Relaxed structures from a DFT study of Mg on Al's site next to interstitial H in LaAlO3 (R-3c)

They can include metastable forms and reference structures, such as a clean host or a free molecule. Learned potentials proposed many of the starting structures, and made any amorphous part.

A periodic cell (Al31HLa32MgO96, charge -2), relaxed in HSEsol:
161
Lattice="0 0 -12.9794 0 -12.2856 4.3265 -10.6397 6.1428 4.3265" pbc="T T T"
La -0.006 -3.062 -11.89
Al -2.646 -1.529 -10.817
O -1.182 -2.207 -9.824
O -0.108 -4.656 -9.666
La -2.691 -4.609 -9.693
O -3.806 -2.438 -9.742
O -2.748 -0.015 -9.674
Al -2.64 -7.7 -8.642
Mg -5.278 -3.047 -8.583
Al -7.993 1.57 -8.643
O -5.518 -1.181 -7.81
O -3.986 -4.32 -7.66
O -7.926 3.19 -7.681
O -2.391 -6.223 -7.553
O -1.409 -3.685 -7.571
La -7.926 -1.518 -7.584
La -2.634 -1.49 -7.585
La -5.345 3.081 -7.569
O -1.416 -8.603 -7.53
O -6.793 -3.677 -7.492
O -1.416 0.742 -7.485
O -4.075 0.996 -7.544
O -9.43 5.32 -7.485
O -6.801 0.899 -7.398
H -4.233 -2.455 -6.895
Al -2.638 -4.658 -6.49
Al -7.99 -4.605 -6.475
Al -5.349 0.053 -6.494
O -3.889 -9.901 -5.481
O -1.201 -5.292 -5.459
O -9.215 -0.693 -5.477
O -3.901 -0.654 -5.466
La -0.001 -12.278 -5.407
O -1.225 -10.142 -5.402
La -2.648 -7.688 -5.418
O -3.866 -5.572 -5.363
O -6.566 -5.33 -5.446
La -10.632 -3.071 -5.407
La -5.333 -3.103 -5.367
La -0.02 -3.075 -5.41
O -6.569 -0.915 -5.396
O -1.231 -0.927 -5.402
La -7.987 1.539 -5.392
La -2.667 1.534 -5.406
O -9.2 3.672 -5.391
O -5.438 -7.735 -5.329
O -0.117 -7.731 -5.336
O -2.734 -3.16 -5.307
O -8.123 -3.133 -5.292
O -5.427 1.495 -5.297
Al -2.661 -10.728 -4.322
Al -5.314 -6.155 -4.315
Al -7.983 -1.53 -4.323
Al -2.67 -1.539 -4.339
Al -10.638 3.071 -4.325
O -2.534 -9.142 -3.322
O -10.505 -4.565 -3.316
O -5.194 -4.575 -3.281
La -5.319 0.001 -3.259
O -7.862 0.06 -3.312
O -2.545 0.05 -3.311
O -10.526 4.664 -3.307
La -0.003 -9.212 -3.236
O -4.1 -6.996 -3.155
O -6.748 -6.737 -3.229
O -1.429 -6.73 -3.24
La -7.981 -4.607 -3.241
La -2.659 -4.602 -3.249
O -6.748 -2.369 -3.16
O -1.432 -2.364 -3.164
O -9.404 -2.121 -3.229
O -4.086 -2.134 -3.236
La -10.624 0.007 -3.243
O -9.412 2.234 -3.16
O -4.098 2.227 -3.16
O -6.758 2.498 -3.235
Al -7.991 -7.667 -2.162
Al -2.662 -7.676 -2.162
Al -10.635 -3.079 -2.166
Al -0.003 -3.066 -2.162
Al -7.978 1.541 -2.156
Al -2.661 1.536 -2.162
Al -5.317 -3.072 -2.144
O -6.55 -8.37 -1.156
O -1.234 -8.368 -1.151
O -9.212 -3.774 -1.167
O -3.881 -3.762 -1.15
O -6.533 0.854 -1.172
O -3.888 -8.619 -1.074
La -5.314 -6.138 -1.078
O -6.555 -4.011 -1.084
O -1.228 -4.014 -1.085
La -7.969 -1.547 -1.082
La -2.665 -1.546 -1.08
O -9.195 0.584 -1.073
O -3.883 0.591 -1.078
La -5.313 3.062 -1.08
O -0.119 -10.796 -0.998
O -8.111 -6.19 -1.019
O -2.775 -6.193 -1.01
O -5.435 -1.586 -1.008
O -0.118 -1.589 -1
O -8.117 3.01 -0.995
Al -5.319 -9.209 0.008
Al 0 -9.208 0.005
Al -7.987 -4.608 -0.007
Al -2.658 -4.606 0.005
Al -10.636 0.003 0.006
Al -5.323 0 -0.008
Al -0.003 0.003 0
Al -7.991 4.607 -0.004
O -5.187 -7.632 1.014
O -7.907 -3.014 0.968
O -2.53 -3.015 0.998
O -6.778 -0.571 1.044
O -10.52 1.598 1.007
O -5.21 1.596 0.994
La -0.004 -12.274 1.075
O -1.439 -9.805 1.082
La -7.995 -7.663 1.087
La -2.653 -7.663 1.089
O -6.765 -5.482 1.109
O -1.429 -5.456 1.141
O -9.412 -5.203 1.079
O -4.084 -5.216 1.071
O -4.099 -0.842 1.148
O -1.439 -0.587 1.07
La -2.671 1.536 1.087
La -7.989 1.551 1.084
O -9.416 4.022 1.087
La -5.329 -3.075 1.151
O -9.423 -0.826 1.17
O -6.763 3.758 1.152
Al -7.993 -1.528 2.148
Al -5.328 -6.156 2.153
Al -10.631 -6.127 2.173
Al -0.002 -6.142 2.161
Al -5.323 3.073 2.164
O -6.608 -2.252 3.064
O -1.224 -11.435 3.172
O -6.565 -7.124 3.223
O -1.229 -7.097 3.234
O -9.211 -6.834 3.173
O -3.882 -6.833 3.204
O -5.501 -4.708 3.227
O -9.231 -2.465 3.24
La -5.331 -0.011 3.223
O -6.561 2.152 3.242
O -9.213 2.375 3.159
O -2.786 -9.267 3.309
La -7.925 -4.57 3.262
La -10.636 -0.004 3.261
O -8.073 -0.036 3.339
O -7.878 -6.093 5.329
O -10.54 -1.479 5.332
O -4.083 -8.293 5.411
La -5.341 -6.147 5.389
O -9.429 0.954 5.399
O -9.432 -3.913 5.493
La -7.976 -7.674 7.567
O -9.218 -5.556 7.567
